V_{Pb}⁰ (site 2 of 5) in Pb5Sn3SeTe7 [Cm] (relative to the pure elements, supercell of 48 atoms) was studied in PET-OMat-S (machine-learned potential), where its energy of formation equals 0.83 eV. Within PBEsol, V_{Pt}⁰ in FePtNi2 [I4/mmm] (relative to the pure elements, supercell of 32 atoms) is found to have an energy of formation of 2.13 eV. V_{Te}⁰ (5-fold site) in Pd2SnTe3Se3 [Cm] (relative to the pure elements, supercell of 27 atoms) was studied in LDA (remark: doubtful: it includes the strain energy of another functional's geometry), where its energy of formation equals 1.00 eV. V_{Pt}⁰ in BaPtAl6 [P4/mmm] (relative to the pure elements, supercell of 32 atoms) was studied in mBEEF (remark: doubtful: it includes the strain energy of another functional's geometry), where its energy of formation equals 4.50 eV.